Computed values

When the (Ta_Hf + C_O) complex in polar orthorhombic HfO2 [Pca21] (charge -3, at a 4-fold site of O, C1 symmetry, local vibrational mode: the only one, mainly a stretch of Ta-C) is calculated with DFT (r2SCAN), the fraction of the mode's kinetic energy localized on the defect's C atom is 0.85.
We ran RPBE-D3//r²SCAN+rVV10 on N2 adsorbed on GaN(0001), with OH on three in four of the top Ga atoms and H2O on the rest (coverage 0.95 per nm², intact) (remark: not checked against measurements; the slab has an unscreened polarization field; the surface is metastable, as it has a lower form) and found that its ΔE_ads (negative means binding) is -0.12 eV.
We ran LAK on r²SCAN geometries on an O atom (bonded to 3 In at 2.08 to 2.15 Å) in amorphous In-Ga oxide (In:Ga = 1:2) (defect-free, quenched sample 3) (remark: such values missed their lab check; a learned potential made the glass) and found that its NQCC C_Q for ¹⁷O is 4.65 MHz.
We ran RPBE on an ordered alloy formed by replacing 1 out of every 8 Ga atoms with Sn in GaAs [F-43m] (cell formula Ga7SnAs8, SG F-43m, charge 0, tensile axis [111], other σ_ij = 0) and found that its σ_true at 1% tensile strain is 0.61 GPa, its σ_true at 2.5% tensile strain is 1.80 GPa, its σ_true at 5% tensile strain is 3.65 GPa, its σ_true at 7.5% tensile strain is 5.39 GPa, its σ_true at 10% tensile strain is 6.81 GPa and its σ_true at 12.5% tensile strain is 7.78 GPa.
We ran TASK on a (V_O + 2H) defect near the interface of orthorhombic Hf0.5Zr0.5O2(100) on an amorphous SiO2 layer (1.8 Å from interface 1, on the orthorhombic Hf0.5Zr0.5O2 side) (remark: one site in one model; a metastable level in HSE06; the passivant doesn't stay bonded at the defect; the defect moves or rebonds away from this site; a nearby site is lower; a lower state of another sort isn't counted; the same calculation in HSE06 missed its lab check) and found that its ε(+4/+2) − E_VBM (orthorhombic Hf0.5Zr0.5O2) is 3.33 eV.
We ran r²SCAN+rVV10 on zinc blende AlN with P on 4.17% of the anion sites (stress-free, Al48P2N46 cell) (remark: not checked against measurements) and found that its relative energy with respect to the wurtzite phase is 53.0 meV per formula unit.
We ran DD-r²SCAN on the (Ge_Si + Al_Si) complex in alpha-quartz SiO2 [P3221] (μ_tot(q = 0) = 1 μB, μ_tot(q = -1) = 0 μB) and found that its mass-weighted structural difference ΔQ = (Σ m_i ΔR_i²)^½ between charge states 0 and -1 is 2.45 amu^½ Å and its peak atomic displacement for the 0/-1 charge-state pair is 0.18 Å.
We ran r²SCAN with a full core hole on an O atom (neighbours Ga at 1.93 Å (which has 4 O), In at 2.11 Å (5 O), In at 2.13 Å (5 O), In at 2.24 Å (6 O)) in amorphous indium gallium zinc oxide with an atomic ratio of In:Ga:Zn = 4:1:1 (pristine structure from quench run 5, 1 eV line broadening, absolute energy scale set by the measured peak of ZnO) (remark: such values missed their lab check; a learned potential made the glass) and found that its O K-edge absorption onset at a cross section of 0.25 Mb is 531.72 eV, its O K-edge XAS centroid (528–548 eV) is 538.86 eV, its O K-edge XANES peak energy (peak 1 of 5) is 534.1 eV, its O K-edge absorption peak energy (2nd of 5 peaks) is 536.6 eV, its oxygen K-edge NEXAFS peak position (3rd peak out of 5) is 539.0 eV and its position of the 4th of 5 absorption peaks at the O K edge is 544.2 eV.
We ran r²SCAN+rVV10 on rev-vdW-DF2 geometries on an ordered monolayer of the phosphonic acid C10H6F17O3P (R-PO(OH)2 → RPO3H* + ½ H2, R = 1H,1H,2H,2H-perfluorodecyl) on clean Al(111) (molecular coverage 2.9 nm⁻², 1 per periodic cell) (remark: not checked against measurements; a thicker slab binds a little more weakly) and found that its energy change per molecule on reaction of the gas with the uncoated surface (negative if energy is released) is -3.24 eV.
When the reaction Hf* + 4 F* + HCl(g) → Hf vacancy + HfF3Cl(g) + HF(g) at a top Hf atom (originally bonded to 6 F) on (-111)-oriented HfF4 surface (cell area 1.78 nm²) is calculated with RPBE//r²SCAN+rVV10 (remark: r2SCAN+rVV10 missed its lab check on which materials etch), the overall energy of reaction per atom etched is 1.37 eV.
When S on O's site in monoclinic ZrO2 [P21/c] (charge -1, spin 1/2, on the O site with 3 Zr at a mean 2.09 Å, about C1 symmetry, nucleus: Zr with 7 O at 2.07 to 2.28 Å, 3.17 Å from the atom with the most spin) is calculated with hybrid DFT (HSE06) (remark: hardly checked against measurements for such a metal; much of the isotropic part may be the PAW potential's error; the isotropic part is numerically unsure by about 3 MHz; the orbital term is left out, and may be large; the isotropic part lacks core polarization), the ⁹¹Zr isotropic hyperfine coupling constant is 30.3 MHz.
We ran DFT-PBEsol on the (V_Al + Hf_Al) complex in AlAs (at the global minimum of its migration energy profile) (remark: not checked against measurements) and found that its Ω_rel for q = -2 with E_F at the valence-band maximum is -13.9 Å³ and its relaxation volume ΔV_rel of the -2 charge state, Fermi energy at the conduction band edge is -6.4 Å³.